DFT results

## Ir [Fm-3m, cubic], Sb_Ir
r2SCAN results
QTAIM atomic charge q(Sb): 1.04 e
Sb magnetic moment: 0 μB
minimum Sb-Ir distance: 2.76 angstrom

## α-cristobalite SiO2(101) with 4.9 single silanols per nm², Sb atom (in C2H6O2Sb; bonded to 2 O, and to O of the surface) of the adsorbed product of the step O-Sb(OEt)2* + H2O → O-Sb(OH)(OEt)* + EtOH (earlier: Sb(OEt)3 binds at O-H and loses OEt as EtOH), coverage 0.61 per nm²
r2SCAN on r2SCAN+rVV10 geometries results
remark: the product may have lower forms; less sure, as electrons probably drifted into a level that the hole pulls down
Bader charge on core-ionised Sb, counting the hole's positive charge: 2.37 e
adsorbate's uptake of Bader electrons in response to core ionisation (overstates the charge transfer): 0.23